{"compound": "Q³ α-cristobalite SiO2(101) surface (4.9 SiOH nm⁻²)", "system": "band of the Si-O stretch of OH bonded to Hf and Si (one mode per cell) at the reacting site after the step O-HfCl2(OH)* + H2O → O-HfCl(OH)2* + HCl (earlier: HfCl4 binds at O-H and loses Cl as HCl, then H2O replaces the grafted group's Cl with OH, releasing HCl), A_cell = 1.6 nm²", "method": "r²SCAN+rVV10", "remark": "not checked against measurements; the product may have lower forms", "out-of-plane IR intensity per cell [km/mol]": 19}
{"compound": "edge-site SiHF-Si bond of a Si10 cluster model of H-terminated Si(100), oxidized in water by a H2O2 + NH3 mixture", "system": "nonconcerted oxidation, 3 additional explicit H₂O, 1 M preformed etchant complex", "method": "PBE0-D3(BJ)/SMD//B3LYP-D4", "remark": "this method missed its lab check; in ωB97M-V/SMD it lies below a neighboring minimum, so is no barrier from that side", "first transition-state free energy with respect to infinitely separated reactants (silicon–oxygen bond formation and hydrogen transfer, 25 °C) [kJ mol⁻¹]": 29.0}
{"compound": "polar orthorhombic (Pca21) Hf0.5Zr0.5O2 with Sr on 3.12% of the cation sites, compensating vacancies on 1.56% of the O sites and uncompensated vacancies on 1.56% of the O sites", "system": "stress-free, one quasi-random Zr16Hf15SrO62 cell, uniform polarization reversal with the polar and spacer layers swapping roles", "method": "HSE06 on r²SCAN+rVV10 geometries", "remark": "not checked against measurements", "switching barrier Eb [meV per formula unit]": 49.7}
{"compound": "monoclinic HfO2", "system": "vacancy–Sr complex (V_O–Sr_Hf), O sublattice position coordinated by 3 Hf atoms, mean separation 2.08 Å, total spin magnetization 0 μB (charge state 0), 1 μB (charge state -1)", "method": "HISS", "remark": "such barriers missed their lab check, and real ones can be far lower", "Marcus barrier for electron capture in charge state 0 [eV]": 0.00}
{"compound": "the gas-phase protolysis WOCl4 + PH3 → WO(PH2)Cl3 + HCl", "method": "transition-state theory with Eckart tunneling on r²SCAN-D4//ωB97X-D3(BJ)", "remark": "the same calculation in ωB97M-V missed its lab check on rates", "log₁₀[k∞(100 °C)/(cm³ molec⁻¹ s⁻¹)]": -22.8, "log₁₀[k∞(200 °C)/(cm³ molec⁻¹ s⁻¹)]": -20.8, "log₁₀[k∞(300 °C)/(cm³ molec⁻¹ s⁻¹)]": -19.5, "log₁₀[k∞(400 °C)/(cm³ molec⁻¹ s⁻¹)]": -18.5}
{"compound": "the reaction HCOOH* → HCO* + OH* on Rh(111) precovered with 1.9 (MeCp) per nm²", "system": "1.57 nm² cell", "method": "rev-vdW-DF2", "C-O separation at the saddle point for the dissociating bond [Å]": 1.99, "TS imaginary mode frequency with a frozen slab (absolute value) [cm^-1]": 238, "total net Bader charge of the adsorbed species in the TS geometry [e]": -0.66, "ZPE(TS) − ZPE(reactant state) [eV]": -0.04}
{"compound": "F at the Ru(0001)/TiN(001) coincidence interface", "system": "1 solute per 1.01 nm², 16:11 surface unit cell match, twist angle 4.3°, TiN strain 3.1% and -0.2%", "method": "r2SCAN", "remark": "not checked against measurements; an idealized interface, with no sites tried inside the TiN", "ΔE_seg for the most stable segregation site, bulk Ru substitutional reference (negative = attractive) [eV]": -3.63}
{"compound": "a-InGaO (In:Ga = 1:2)", "system": "In atom (bonded to 6 O; 3.92 Å from the defect) at an O vacancy holding one H (charge -1; as H on metal; the missing O was bonded to 2 In and 1 Ga; nearest metals In at 1.6 Å, Ga at 1.8 Å, In at 2.5 Å, Ga at 3.1 Å and Ga at 3.3 Å)", "method": "LAK on r²SCAN geometries", "remark": "such values missed their lab check, which had only other elements; a learned potential made the glass; metals trap two of the electrons, and in HSE06 such forms are almost never as stable as charge +1", "¹¹⁵In quadrupolar coupling constant C_Q [MHz]": -157}
{"compound": "AlIr", "space_group": "Pm-3m", "system": "vacancy-mediated Os diffusion, on the Ir sublattice, in a pair with one Ir vacancy", "method": "RPBE on r²SCAN geometries", "remark": "the same calculation in r2SCAN missed its lab check; an upper bound", "Ea for diffusion at constant cv [eV]": 5.39}
{"compound": "the gas-phase protolysis Al(C2H5)3 + CH3CH2OH → Al(CH3CH2O)(C2H5)2 + C2H6", "method": "CCSD(T)//ωB97X-D3(BJ)", "H(products) − H(reactants) at 298 K [kJ mol⁻¹]": -155.7}
{"compound": "hexagonal La2O3", "system": "Fe at the La position (Fe_La), charge +1, spin 3, about Cs symmetry, nucleus: La with 7 O at 2.33 to 2.71 Å, 3.38 Å from the atom with the most spin", "method": "HSE06", "remark": "hardly checked against measurements for such a metal; the isotropic part lacks core polarization", "smallest-magnitude principal value of the HFC tensor A(¹³⁹La) [MHz]": 3.87, "lanthanum-139 principal hyperfine constant A2 (second largest in magnitude) [MHz]": 3.99, "largest-magnitude principal value of the ¹³⁹La hyperfine tensor [MHz]": 5.63}
{"compound": "gas-phase dissociative ionization e⁻ + P(NH2)(NHtBu)2 → P(NH2)(NHtBu) + NHtBu⁺ (rearranged) + 2 e⁻", "method": "B2GP-PLYP-D3(BJ)//ωB97X-D3(BJ)", "remark": "not checked against measurements", "thermodynamic energy threshold E_thr at 0 K [eV]": 8.11}
{"compound": "wurtzite ZnO", "space_group": "P63mc", "system": "Te at the O position (Te_O), spin magnetic moments of 0 and 1 μB in charge states +6 and +5, respectively", "method": "DD-r²SCAN", "remark": "the same atoms are lower as another defect; it has rearranged away from the named sites; one charge is never the lowest (negative U); an unsure charge correction; one vibration describes it poorly; the carrier changes its orbital on the way; such barriers missed their lab check, and real ones can be far lower", "classical hole capture barrier at charge +5 from the configuration coordinate diagram [eV]": 0.28}
{"compound": "alpha-Al2O3", "space_group": "R-3c", "system": "Hf–Ca complex (Hf_Al–Ca_Al), charge-state-specific ground-state geometry", "method": "HSE06", "remark": "not checked against measurements", "(1−/0) defect level above the top of the valence band [eV]": 7.16, "pressure coefficient of ε(0/-1) − EV [meV/GPa]": 14, "d[EC − ε(0/-1)]/dP [meV/GPa]": 38}
{"compound": "the reaction Si2Cl6* → SiCl2SiCl3* + Cl* on Si-terminated NbSi2(10-12) precovered with 13.7 F per nm²", "system": "1.53 nm² cell", "method": "RPBE//rev-vdW-DF2", "remark": "the surface itself rearranges; may include a further rebuilding of the surface; it binds differently on the clean surface", "difference in gas-referenced transition-state energy between the covered and clean surfaces (covered − clean) [eV]": 1.81}
{"compound": "α-Ti", "system": "diffusion of the Pd_Ti-V_Ti complex, path: the lowest for long-range travel within one plane", "method": "PBEsol", "remark": "a rival form or path lies close; this method missed its lab check", "volume of migration, defined as +∂Em/∂p [Å^3]": 1.2, "∂Em/∂ε_biax in the (001) plane, tensile strain positive [meV/%]": -15, "(∂Em/∂ε)_min over orientations, uniaxial stress along [100], tension positive [meV/%]": -32, "maximum strain derivative of the migration barrier over orientations, uniaxial stress along [100] (tensile strain positive) [meV/%]": 51}